Compound  Symmetry  Functional  Result
NiTi₄S₈  R3̄m  r2SCAN  3d orbital population per Ni atom (occupied states) 8.5; centroid of the occupied Ni 3d PDOS (EF = 0) -2.88 eV; 3d orbital population per Ti atom (occupied states) 2.7; centroid of the occupied Ti 3d PDOS (EF = 0) -3.50 eV; 3p orbital population per S atom (occupied states) 4.6; centroid of the occupied S 3p PDOS (EF = 0) -3.73 eV
ScZrPtCu  F4̄3m  r2SCAN  3d orbital population per Cu atom (occupied states) 9.7; centroid of the occupied Cu 3d PDOS (EF = 0) -3.28 eV
Ta₂PtSe₂S₄  C2/m  r²SCAN+rVV10  5d orbital population per Pt atom (occupied states) 8.6; centroid of the occupied Pt 5d PDOS (EF = 0) -3.55 eV; 5d orbital population per Ta atom (occupied states) 3.7; 4p orbital population per Se atom (occupied states) 4.3; centroid of the occupied Se 4p PDOS (EF = 0) -3.48 eV; 3p orbital population per S atom (occupied states) 4.4
AcAu3Sc4O12  Im-3  r2SCAN  5f orbital population per Ac atom (occupied states) 0.4; barycentre of the filled part of the Ac 5f band referenced to the valence band edge Ev -2.53 eV; 2p orbital population per O atom (occupied states) 4.9; barycentre of the filled part of the O 2p band referenced to the valence band edge Ev -2.47 eV
C₆H₈O₂  C2/m  r²SCAN+rVV10  2p orbital population per C atom (occupied states) 2.7; barycentre of the filled part of the C 2p band referenced to the valence band edge Ev -4.64 eV; 1s orbital population per H atom (occupied states) 0.7; barycentre of the filled part of the H 1s band referenced to the valence band edge Ev -5.37 eV; 2p orbital population per O atom (occupied states) 4.4; barycentre of the filled part of the O 2p band referenced to the valence band edge Ev -3.24 eV
CaCu₃Cr₂Sb₂O₁₂  Pn3̄  r²SCAN+U  5p orbital population per Sb atom (occupied states) 1.1; barycentre of the filled part of the Sb 5p band referenced to the valence band edge Ev -5.90 eV; 2p orbital population per O atom (occupied states) 5.1; barycentre of the filled part of the O 2p band referenced to the valence band edge Ev -3.60 eV
La3IrPt2  C2/m  r2SCAN  5d orbital population per Pt atom (occupied states) 8.9; centroid of the occupied Pt 5d PDOS (EF = 0) -3.61 eV
Nb12In3Al  Pmmm  r2SCAN  3p orbital population per Al atom (occupied states) 2.2; centroid of the occupied Al 3p PDOS (EF = 0) -2.54 eV
Ba₂PdGa₄Ge₃  P4̄m2  r2SCAN  4p orbital population per Ga atom (occupied states) 2.1; centroid of the occupied Ga 4p PDOS (EF = 0) -3.80 eV; 4s orbital population per Ge atom (occupied states) 1.4; centroid of the occupied Ge 4s PDOS (EF = 0) -8.65 eV; 4p orbital population per Ge atom (occupied states) 3.0; centroid of the occupied Ge 4p PDOS (EF = 0) -3.44 eV
KNaBa2(BO3)2  C2/m  r2SCAN  2p orbital population per O atom (occupied states) 5.1; barycentre of the filled part of the O 2p band referenced to the valence band edge Ev -2.20 eV
Ba₂AlPuS₅  Cmc2₁  r²SCAN+rVV10  3p orbital population per S atom (occupied states) 4.9; barycentre of the filled part of the S 3p band referenced to the valence band edge Ev -2.88 eV
Sc₆Ge₂BiSe₃  C2/m  r2SCAN  3d orbital population per Sc atom (occupied states) 1.8; centroid of the occupied Sc 3d PDOS (EF = 0) -2.66 eV; 4s orbital population per Ge atom (occupied states) 1.5; centroid of the occupied Ge 4s PDOS (EF = 0) -8.52 eV; 4p orbital population per Ge atom (occupied states) 3.4; centroid of the occupied Ge 4p PDOS (EF = 0) -2.04 eV
HfMnIn₅  P4/mmm  r2SCAN  5d orbital population per Hf atom (occupied states) 3.2; centroid of the occupied Hf 5d PDOS (EF = 0) -2.40 eV; 3d orbital population per Mn atom (occupied states) 5.7; centroid of the occupied Mn 3d PDOS (EF = 0) -2.76 eV; 5s orbital population per In atom (occupied states) 1.1; centroid of the occupied In 5s PDOS (EF = 0) -5.99 eV
La₆Ru₂PdBr₃  C2/m  r²SCAN+rVV10  5d orbital population per La atom (occupied states) 2.0; centroid of the occupied La 5d PDOS (EF = 0) -2.00 eV; 4f orbital population per La atom (occupied states) 0.2; centroid of the occupied La 4f PDOS (EF = 0) -1.98 eV; 4d orbital population per Ru atom (occupied states) 7.4; centroid of the occupied Ru 4d PDOS (EF = 0) -1.96 eV
Rb₂Th₂Se₅  Cmce  r²SCAN+rVV10  4p orbital population per Rb atom (occupied states) 6.0; barycentre of the filled part of the Rb 4p band referenced to the valence band edge Ev -10.68 eV; 6d orbital population per Th atom (occupied states) 2.3; 5f orbital population per Th atom (occupied states) 0.6; barycentre of the filled part of the Th 5f band referenced to the valence band edge Ev -1.46 eV; 4p orbital population per Se atom (occupied states) 4.7
MgIn₈Ga₂  Cmmm  r2SCAN  5s orbital population per In atom (occupied states) 1.3; centroid of the occupied In 5s PDOS (EF = 0) -4.76 eV; 5p orbital population per In atom (occupied states) 1.8; centroid of the occupied In 5p PDOS (EF = 0) -3.43 eV; 4s orbital population per Ga atom (occupied states) 1.3; centroid of the occupied Ga 4s PDOS (EF = 0) -5.47 eV
C₄H₁₀Cl₄S₂Te  P2₁  r²SCAN+rVV10  2p orbital population per C atom (occupied states) 3.4; 1s orbital population per H atom (occupied states) 0.6; barycentre of the filled part of the H 1s band referenced to the valence band edge Ev -5.41 eV; 5s orbital population per Te atom (occupied states) 2.0; barycentre of the filled part of the Te 5s band referenced to the valence band edge Ev -10.80 eV; 5p orbital population per Te atom (occupied states) 2.7
CoBiSb  Pmn2₁  r2SCAN  5s orbital population per Sb atom (occupied states) 1.7; centroid of the occupied Sb 5s PDOS (EF = 0) -9.27 eV; 5p orbital population per Sb atom (occupied states) 3.3; centroid of the occupied Sb 5p PDOS (EF = 0) -3.09 eV
Bi5Ga3Cl12  R-3c  r²SCAN+rVV10  6s orbital population per Bi atom (occupied states) 1.9; barycentre of the filled part of the Bi 6s band referenced to the valence band edge Ev -9.46 eV; 6p orbital population per Bi atom (occupied states) 2.6; barycentre of the filled part of the Bi 6p band referenced to the valence band edge Ev -1.36 eV; 4s orbital population per Ga atom (occupied states) 0.9; barycentre of the filled part of the Ga 4s band referenced to the valence band edge Ev -8.74 eV
Ca2Ag2Si  C2/c  r2SCAN  4d orbital population per Ag atom (occupied states) 9.8; centroid of the occupied Ag 4d PDOS (EF = 0) -5.51 eV; 3p orbital population per Si atom (occupied states) 4.0; centroid of the occupied Si 3p PDOS (EF = 0) -2.37 eV
Ca₈Pd₃Au₂  Cmmm  r2SCAN  4d orbital population per Pd atom (occupied states) 9.7; centroid of the occupied Pd 4d PDOS (EF = 0) -2.98 eV; 5d orbital population per Au atom (occupied states) 9.9; centroid of the occupied Au 5d PDOS (EF = 0) -4.97 eV
CeMnSi  P4/nmm  r2SCAN  5d orbital population per Ce atom (occupied states) 2.3; centroid of the occupied Ce 5d PDOS (EF = 0) -2.12 eV; 4f orbital population per Ce atom (occupied states) 1.1; centroid of the occupied Ce 4f PDOS (EF = 0) -0.34 eV; 3d orbital population per Mn atom (occupied states) 5.6; centroid of the occupied Mn 3d PDOS (EF = 0) -3.23 eV
Sc₃Np(BO₃)₄  R3  r²SCAN+U  3d orbital population per Sc atom (occupied states) 1.1; barycentre of the filled part of the Sc 3d band referenced to the valence band edge Ev -5.22 eV; 6d orbital population per Np atom (occupied states) 1.1; barycentre of the filled part of the Np 6d band referenced to the valence band edge Ev -5.13 eV; 5f orbital population per Np atom (occupied states) 4.2; barycentre of the filled part of the Np 5f band referenced to the valence band edge Ev -0.11 eV
Y₂Rh₃Zn  R3̄m  r2SCAN  4d orbital population per Y atom (occupied states) 2.1; centroid of the occupied Y 4d PDOS (EF = 0) -2.41 eV; 4d orbital population per Rh atom (occupied states) 8.5; centroid of the occupied Rh 4d PDOS (EF = 0) -2.29 eV; 3d orbital population per Zn atom (occupied states) 9.9; centroid of the occupied Zn 3d PDOS (EF = 0) -7.09 eV